{"formula": "[Rh(NH3)5(H2O)]3+ cation in aqueous media", "case": "octahedrally coordinated, singlet spin state", "xc": "B3LYP-D4/C-PCM with no outer waters", "d(O–H) of the most positively charged hydrogen [angstrom]": 0.973, "vibrational zero-point energy [kJ/mol]": 592.0, "coordination number of Rh": 6}
{"formula": "aqueous [Ti(C4H5O6)(OH)2(H2O)2]⁺", "case": "distorted octahedral, singlet, ligand bound by 1 alcohol O and 1 alcohol OH, protonated at carboxyl O ×2 and coordinated alcohol O; ligand, in any protonation state: L-tartrate", "xc": "B3LYP-D4/C-PCM with no outer waters", "d(O–H) of the most positively charged hydrogen [angstrom]": 0.972, "vibrational zero-point energy [kJ/mol]": 477.7, "coordination number of Ti": 6}
{"formula": "[Fe(C2H3O2)3(H2O)3]⁰(aq)", "case": "octahedral, sextet, ligand bound by 3 carboxyl O; ligand, in any protonation state: acetate", "xc": "B3LYP-D4/C-PCM with no outer waters", "d(O–H) of the most positively charged hydrogen [angstrom]": 0.972, "vibrational zero-point energy [kJ/mol]": 596.0, "coordination number of Fe": 6}
{"formula": "aqueous-phase [Bi(C6H4O7)(H2O)3]−", "case": "distorted pentagonal pyramidal, singlet, ligand bound by 1 alcohol O and 2 carboxyl O; ligand, in any protonation state: citrate", "xc": "B3LYP-D4/C-PCM with no outer waters", "d(O–H) of the most positively charged hydrogen [angstrom]": 0.971, "vibrational zero-point energy [kJ/mol]": 467.5, "coordination number of Bi": 6}
{"formula": "[Ni(C5H7O2)2(H2O)2]⁰(aq)", "case": "octahedral, triplet, ligand bound by 4 carbonyl O; ligand, in any protonation state: acetylacetonate", "xc": "B3LYP-D4/C-PCM with no outer waters", "d(O–H) of the most positively charged hydrogen [angstrom]": 0.971, "vibrational zero-point energy [kJ/mol]": 712.9, "coordination number of Ni": 6}
{"formula": "[TeF5(OH)]²⁻ dianion in the aqueous phase", "case": "distorted octahedral structure, 2S + 1 = 1", "xc": "B3LYP-D4/C-PCM with no outer waters", "d(O–H) of the most positively charged hydrogen [angstrom]": 0.974, "vibrational zero-point energy [kJ/mol]": 51.4, "coordination number of Te": 6}
{"formula": "aqueous [Co(C6H15NO3)(H2O)2]²⁺", "case": "distorted octahedral, quartet, ligand bound by 3 alcohol OH and 1 amine N, protonated at coordinated alcohol O ×3; ligand, in any protonation state: triethanolamine", "xc": "B3LYP-D4/C-PCM with no outer waters", "d(O–H) of the most positively charged hydrogen [angstrom]": 0.971, "vibrational zero-point energy [kJ/mol]": 722.5, "coordination number of Co": 6}
{"formula": "aqueous-phase [Ce(C6H4O2)2(H2O)4]−", "case": "distorted dodecahedral, doublet, ligand bound by 4 phenolic O; ligand, in any protonation state: catecholate", "xc": "B3LYP-D4/C-PCM with no outer waters", "d(O–H) of the most positively charged hydrogen [angstrom]": 0.970, "vibrational zero-point energy [kJ/mol]": 699.4, "coordination number of Ce": 8}
{"formula": "[Mg(C3H3O4)(H2O)4]+ in aqueous media", "case": "octahedral, singlet, ligand bound by 2 carboxyl O, protonated at carboxyl O; ligand, in any protonation state: malonate", "xc": "B3LYP-D4/C-PCM with no outer waters", "d(O–H) of the most positively charged hydrogen [angstrom]": 0.978, "vibrational zero-point energy [kJ/mol]": 428.9, "coordination number of Mg": 6}
{"formula": "aqueous-phase [Mo(C2H5O7P2)(OH)(H2O)3]−", "case": "octahedral, quartet, ligand bound by 2 phosphoryl O, protonated at alcohol O and phosphoryl O; ligand, in any protonation state: 1-hydroxyethane-1,1-diphosphonate", "xc": "B3LYP-D4/C-PCM with no outer waters", "d(O–H) of the most positively charged hydrogen [angstrom]": 0.972, "vibrational zero-point energy [kJ/mol]": 481.8, "coordination number of Mo": 6}
{"formula": "[Hg(C2O4)2(H2O)2]²⁻ dianion in the aqueous phase", "case": "distorted square pyramidal, singlet, ligand bound by 3 carboxyl O; ligand, in any protonation state: oxalate", "xc": "B3LYP-D4/C-PCM with no outer waters", "d(O–H) of the most positively charged hydrogen [angstrom]": 0.971, "vibrational zero-point energy [kJ/mol]": 251.3, "coordination number of Hg": 5}
{"formula": "[Hg(C2H4NO2)2(H2O)2]⁰(aq)", "case": "distorted octahedral, singlet, ligand bound by 2 amine N and 2 carboxyl O; ligand, in any protonation state: glycinate", "xc": "B3LYP-D4/C-PCM with no outer waters", "d(O–H) of the most positively charged hydrogen [angstrom]": 0.970, "vibrational zero-point energy [kJ/mol]": 486.1, "coordination number of Hg": 6}